Simulation summary

When MnS₂Zn (P3m1) is calculated with r²SCAN+rVV10, the largest atomic moment is 4.09 μB, the magnetisation is 0.00 T and the lead of parallel spins over the best other order is -139 meV per magnetic atom.